LDA on r2SCAN+rVV10 geometries predicts that a free-standing (1̄11) slab of monoclinic (P21/c) HfO₂ with 6 cation layers (bare, doped with 1 Nb for Hf and 1 N for O per 44 Å² cell, dopants in the outermost cation layer) (remark: not checked against measurements) has a solution energy (taking up monoclinic NbON and giving off monoclinic HfO2) of 0.107 eV per Nb and a doping-induced change in the vacuum level difference (dopant-side surface minus opposite surface) of -0.20 eV.